{"compound": "RbMgBO3", "space_group": "P213", "method": "HSE06 hybrid DFT", "energy of formation [eV/atom]": -2.5}
{"compound": "Tl2ZnSnTe4", "space_group": "I-42m", "method": "r2SCAN meta-GGA", "energy of formation [eV/atom]": -0.4}
{"compound": "Hf2TcAl", "space_group": "Fm-3m", "system": "(210) surface", "method": "r2SCAN meta-GGA", "surface energy [J/m2]": 2.1}
{"compound": "ZnInAsTe", "space_group": "R3m", "system": "temperature: 300, mass of: Te, mass: 79.0", "method": "Boltzmann equation in r²SCAN+rVV10, with Te's mass set to 79", "mean lattice thermal conductivity at 300 K by the Boltzmann equation in r2SCAN, with one element's mass changed [W/(m K)]": 13.17, "lattice thermal conductivity in its best direction at 300 K by the Boltzmann equation in r2SCAN, with one element's mass changed [W/(m K)]": 14.12, "lattice thermal conductivity in its worst direction at 300 K by the Boltzmann equation in r2SCAN, with one element's mass changed [W/(m K)]": 11.26, "ratio of the best direction's lattice thermal conductivity to the worst's at 300 K by the Boltzmann equation in r2SCAN, with one element's mass changed": 1.25, "mean lattice thermal conductivity with one isotope of each element at 300 K by the Boltzmann equation in r2SCAN, with one element's mass changed [W/(m K)]": 13.37, "mean width of the phonons, as a share of their frequency, at 300 K by the Boltzmann equation in r2SCAN, with one element's mass changed [%]": 1.30}
{"compound": "GeLi₂MgTe₄", "space_group": "I4̄, no. 82", "method": "HSE06 hybrid DFT", "net moment [μB/atom]": 0.0}
{"compound": "SiSn₃Ti₂", "space_group": "Pmma, no. 51", "method": "the Boltzmann equation for a metal (on r²SCAN's electron-phonon coupling, with PBEsol's spin-orbit correction)", "mean free path of electrons at 300 K in r2SCAN, with any correction for spin-orbit coupling [nm]": 8.9, "phonon-limited resistivity at 300 K in r2SCAN, with any correction for spin-orbit coupling [μΩ cm]": 39.60, "resistivity at 300 K of a square wire 8 nm wide in r2SCAN, with any correction for spin-orbit coupling [μΩ cm]": 48.4, "Drude lifetime of the electrons at 300 K in r2SCAN, with any correction for spin-orbit coupling [fs]": 21.9, "ratio of the highest to the lowest resistivity by direction": 4.43, "phonon-limited resistivity at 300 K along the best direction [μΩ cm]": 27.22}
{"compound": "geikielite (MgO₃Ti)", "method": "HSE06 hybrid DFT", "computed band gap [eV]": 5.3, "experiment": "band gap 3.7 eV (geikielite)"}
{"compound": "Ca₂Ni₃O₈", "space_group": "C2/m, no. 12", "method": "r2SCAN meta-GGA", "density [g/cm³]": 4.44, "energy above competing phases [meV/atom]": -2, "cohesive energy [eV/atom]": 4.84}